## AlN (aluminum nitride), Li-for-Al substitution complexed with a S-for-N substitution (Li_Al–S_N), charge 0, spin 1/2, about Cs symmetry, nucleus: S with 1 Li at 2.17 Å and 3 Al at 2.19 to 2.26 Å, part of the defect, 3.12 Å from the atom with the most spin
DFT-HSE06 results
remark: the isotropic part lacks core polarization
sulfur-33 hyperfine interaction principal value closest to zero: 7.24 MHz
³³S HFC tensor principal component (intermediate in magnitude): 7.30 MHz
largest-magnitude principal component of A(³³S): 21.2 MHz